* monoclinic Na₂MnSe₃ (C2/m): DFT-r2SCAN mean Bader basin volume V_Bader of Na 9.5 Å3, mean Bader basin volume V_Bader of Mn 10.6 Å3, mean Bader basin volume V_Bader of Se 34.1 Å3
* Cs2NaCuF6 (Fm-3m): DFT-r2SCAN mean Bader basin volume V_Bader of Cs 30.2 Å3, mean Bader basin volume V_Bader of Na 8.8 Å3, mean Bader basin volume V_Bader of Cu 7.1 Å3, mean Bader basin volume V_Bader of F 14.3 Å3
* tetragonal Y₂Pd₃AuSi₄ (P4̄m2): DFT-r2SCAN mean Bader basin volume V_Bader of Y 15.4 Å3, mean Bader basin volume V_Bader of Pd 20.6 Å3, mean Bader basin volume V_Bader of Au 22.2 Å3, mean Bader basin volume V_Bader of Si 14.8 Å3
* monoclinic K₂BaMgBr₆ (P2₁/c): r2SCAN+rVV10 mean Bader basin volume V_Bader of K 22.2 Å3, mean Bader basin volume V_Bader of Ba 27.9 Å3, mean Bader basin volume V_Bader of Mg 6.0 Å3, mean Bader basin volume V_Bader of Br 42.7 Å3